DFT results

* amorphous SiO2 surface bearing 4.1 OH groups per nm², reaction O-H* + Hf(NMe2)4 → O-Hf(NMe2)3* + HNMe2 (Hf(NMe2)4 = tetrakis(dimethylamido)hafnium) at a full inhibitor layer of octylphosphonic acid (bound by OctPO3H2 + OH* → PC8H18O3* + H2O; 4.1 per nm²), less one molecule per cell,, supercell area 1.45 nm², p_gas = 10 Pa: transition-state theory on ωB97M-V//r2SCAN+rVV10 (remark: not checked against measurements; an unconfirmed saddle; one patch of a glass that a learned potential made; the reference layer relaxed to a lower form; the slab has a lower form; with estimated vibrations) log k (base 10, k in s⁻¹) for the surface reaction from the adsorbed state at 250 °C 2.7
* amorphous Si3N4 with F and NH surface densities of 4.3 and 4.3 nm⁻², respectively, reaction Hf(OtBu)4 → Hf(OtBu)3* + OtBu* (opening one of the surface's Si-N bonds; Hf(OtBu)4 = tetrakis(tert-butoxo)hafnium), supercell area 1.16 nm², p_gas = 10 Pa: transition-state theory on HSE06-D3(BJ)//r2SCAN+rVV10 (remark: r2SCAN+rVV10 missed its lab check on sticking probabilities; a higher saddle may lie on the way; crowded by its periodic images; its edge-sharing tetrahedra may be unusually reactive; one patch of a glass that a learned potential made; the slab has a lower form; with estimated vibrations) log k (base 10, k in s⁻¹) for the surface reaction from the adsorbed state at 250 °C 5.1
* amorphous Al2O3 surface bearing 7.2 OH groups per nm², reaction MoCl5 → MoCl4* + Cl* at a full inhibitor layer of FC6H4NH2 (bound by FC6H4NH2 + OH* → C6H5NF* + H2O; 3.6 per nm²), supercell area 1.11 nm², p_gas = 10 Pa: transition-state theory on rev-vdW-DF2//r2SCAN+rVV10 (remark: not checked against measurements; an unconfirmed saddle; one patch of a glass that a learned potential made; the adsorbed precursor is ionized, so this holds only at about one per cell; the slab has a lower form; with estimated vibrations) log k (base 10, k in s⁻¹) for the surface reaction from the adsorbed state at 400 °C 0.6
* amorphous HfO2 with 6.7 OH per nm², reaction CoCp2 → Co(C5H5)* + C5H5* (CoCp2 = bis(cyclopentadienyl)cobalt), 1.19 nm² cell, gas at 10 Pa: transition-state theory on rev-vdW-DF2//r2SCAN+rVV10 (remark: this method missed its lab check on sticking probabilities; a lower path may exist; a spin crossing wasn't calculated; a structure isn't fully relaxed; its electronic state is in doubt; one patch of a glass that a learned potential made; the path was followed in a higher electronic state; the saddle covers only part of the step; with estimated vibrations) log k (base 10, k in s⁻¹) for the surface reaction from the adsorbed state at 250 °C -7.4
* wurtzite CoO(0001) with 5.7 bridging OH per nm² (a model of cobalt's native oxide), reaction MoO2Cl2 → MoO2Cl* + Cl* at a full inhibitor layer of acetylacetone (enol) (bound by Hacac + OH* → C5H7O2* + H2O; 2.8 per nm²), 1.40 nm² cell, gas at 10 Pa: transition-state theory on optB88-vdW//r2SCAN+rVV10 (remark: not checked against measurements; a lower path may exist; from a constrained structure, not a true saddle; its electronic state is in doubt; the top may be a constrained point on the way into the layer; this method nearly closes the oxide's gap; with estimated vibrations) log k (base 10, k in s⁻¹) for the surface reaction from the adsorbed state at 400 °C -0.2
* clean (111) surface of copper, reaction [C4H7O2]* + HfCp(NMe2)3 → NMe2* + [C4H7O2]Hf(C5H5)(NMe2)2* (HfCp(NMe2)3 = (cyclopentadienyl)tris(dimethylamido)hafnium) at a full inhibitor layer of butanoic acid (bound by nPrCOOH → C4H7O2* + ½ H2; 6.1 per nm²), less one molecule per cell,, supercell area 1.48 nm², p_gas = 10 Pa: transition-state theory on rev-vdW-DF2//r2SCAN+rVV10 (remark: not checked against measurements; a structure isn't fully relaxed; a surface atom is drawn up, over an unknown barrier; from a constrained structure, not a true saddle; with estimated vibrations) log k (base 10, k in s⁻¹) for the surface reaction from the adsorbed state at 250 °C -24.7
* TiN(111) + 1 ML O (next-layer N sites) + 1/3 ML H (on O), reaction O-H* + Ru(C6H6)(chd) → O-Ru(chd)(C6H6·H)* (Ru(C6H6)(chd) = (benzene)(1,3-cyclohexadiene)ruthenium), supercell area 0.93 nm², p_gas = 10 Pa: transition-state theory on optB88-vdW//r2SCAN+rVV10 (remark: r2SCAN+rVV10 missed its lab check on sticking probabilities; with estimated vibrations) log k (base 10, k in s⁻¹) for the surface reaction from the adsorbed state at 250 °C -4.3
* bare Ru(0001), reaction [C3H4F3S]* + Ru(tmm)(CO)3 → [C3H4F3S]Ru(tmm)(CO)2* + CO (Ru(tmm)(CO)3 = tricarbonyl(trimethylenemethane)ruthenium) at a full inhibitor layer of CF3C2H4SH (bound by CF3C2H4SH → C3H4SF3* + ½ H2; 5.7 per nm²), 1.57 nm² cell, gas at 10 Pa: transition-state theory on rev-vdW-DF2//r2SCAN+rVV10 (remark: not checked against measurements; from a constrained structure, not a true saddle; its electronic state is in doubt; with estimated vibrations) log k (base 10, k in s⁻¹) for the surface reaction from the adsorbed state at 250 °C -83.8